* amorphous gallium zinc oxide with an atomic Ga:Zn ratio of 1:5, Zn atom (bonded to 4 O; 3.90 Å from the defect) at interstitial H (charge +1; as a hydroxyl; nearest metals Zn at 2.3 Å, Zn at 2.5 Å, Zn at 2.5 Å, Zn at 2.6 Å and Zn at 2.7 Å): r2SCAN (remark: not checked against measurements; a learned potential made the glass; without the cell's charged background, about 0.2 eV higher per unit of positive charge; with the core hole its sign may differ) initial-state Zn 1s binding energy relative to the average for zinc in the defect-free film -0.08 eV, ΔE_B(Zn 1s, initial state) with respect to the same site in the defect-free cell 0.07 eV
* amorphous gallium zinc oxide with an atomic Ga:Zn ratio of 1:2, Zn atom (bonded to 4 O; to 5 O without the defect; 3.34 Å from the defect) at interstitial H (charge -1; as H on metal; nearest metals Zn at 1.7 Å, Zn at 1.8 Å, Zn at 2.7 Å, Zn at 3.0 Å and Zn at 3.3 Å): r2SCAN (remark: not checked against measurements; a learned potential made the glass; usually not the lowest form at this charge; includes a lasting rearrangement of the glass; without the cell's charged background, about 0.2 eV higher per unit of positive charge; with the core hole its sign may differ) initial-state Zn 1s binding energy relative to the average for zinc in the defect-free film 0.10 eV, ΔE_B(Zn 1s, initial state) with respect to the same site in the defect-free cell 0.01 eV
* amorphous In-Zn oxide (In:Zn = 1:5), Zn atom (bonded to 4 O; 2.40 Å from the defect) at interstitial H (charge -1; as a hydroxyl; nearest metals Zn at 2.4 Å, Zn at 2.4 Å, Zn at 2.5 Å, Zn at 2.6 Å and Zn at 2.6 Å): r2SCAN (remark: not checked against measurements; a learned potential made the glass; it may ionize in a larger cell; metals trap two of the electrons, and in HSE06 such forms are almost never as stable as charge +1; includes a lasting rearrangement of the glass; without the cell's charged background, about 0.2 eV higher per unit of positive charge; with the core hole its sign may differ) initial-state Zn 1s binding energy relative to the average for zinc in the defect-free film -0.12 eV, ΔE_B(Zn 1s, initial state) with respect to the same site in the defect-free cell 0.04 eV
* amorphous gallium zinc oxide with an atomic Ga:Zn ratio of 1:1, Zn atom (bonded to 4 O; 2.44 Å from the defect) at interstitial H (charge +1; as a hydroxyl; nearest metals Zn at 2.3 Å, Zn at 2.4 Å, Zn at 2.4 Å, Zn at 2.6 Å and Ga at 3.6 Å): r2SCAN (remark: not checked against measurements; a learned potential made the glass; without the cell's charged background, about 0.2 eV higher per unit of positive charge; with the core hole its sign may differ) initial-state Zn 1s binding energy relative to the average for zinc in the defect-free film 0.03 eV, ΔE_B(Zn 1s, initial state) with respect to the same site in the defect-free cell 0.14 eV
* amorphous In-Ga-Zn oxide (In:Ga:Zn = 2:1:3), Zn atom (bonded to 5 O; 2.54 Å from the defect) at interstitial H (charge -1; as a hydroxyl; nearest metals Zn at 2.3 Å, Zn at 2.4 Å, Zn at 2.5 Å, Zn at 2.6 Å and In at 2.8 Å): r2SCAN (remark: not checked against measurements; a learned potential made the glass; metals trap two of the electrons, and in HSE06 such forms are almost never as stable as charge +1; includes a lasting rearrangement of the glass; without the cell's charged background, about 0.2 eV higher per unit of positive charge; with the core hole its sign may differ) initial-state Zn 1s binding energy relative to the average for zinc in the defect-free film 0.69 eV, ΔE_B(Zn 1s, initial state) with respect to the same site in the defect-free cell 0.29 eV
* amorphous phase of In-Ga-Zn-O with 1:1:2 cation stoichiometry, Zn atom (bonded to 4 O; 3.42 Å from the defect) at interstitial H (charge +1; as a hydroxyl; nearest metals Zn at 2.4 Å, Zn at 2.4 Å, Zn at 2.5 Å, In at 2.7 Å and Zn at 2.8 Å): r2SCAN (remark: not checked against measurements; a learned potential made the glass; includes a lasting rearrangement of the glass; without the cell's charged background, about 0.2 eV higher per unit of positive charge; with the core hole its sign may differ) initial-state Zn 1s binding energy relative to the average for zinc in the defect-free film 0.27 eV, ΔE_B(Zn 1s, initial state) with respect to the same site in the defect-free cell -0.06 eV
* amorphous phase of In-Ga-Zn-O with 1:1:4 cation stoichiometry, Zn atom (bonded to 4 O; 2.85 Å from the defect) at an O vacancy (charge +2; the missing O was bonded to 1 In, 1 Ga and 2 Zn; nearest metals Zn at 2.6 Å, In at 2.6 Å, Ga at 2.7 Å, Zn at 2.8 Å and Ga at 3.2 Å): r2SCAN (remark: not checked against measurements; a learned potential made the glass; without the cell's charged background, about 0.2 eV higher per unit of positive charge; with the core hole its sign may differ) initial-state Zn 1s binding energy relative to the average for zinc in the defect-free film 0.35 eV, ΔE_B(Zn 1s, initial state) with respect to the same site in the defect-free cell 0.31 eV